First-principles data

| Crystal | Symmetry | Method | Remark | Calculated bandgap energy [eV] |
|---|---|---|---|---|
| HfCoGe | Pnma | v2-sregTM | - | 0.00 |
| tetragonal AlPb$_2$Mn$_5$ | I4/mmm, No. 139 | HSE06 hybrid DFT | doubtful: it relaxed to a cell whose proportions differ from the given one's by over 8% | 0.00 |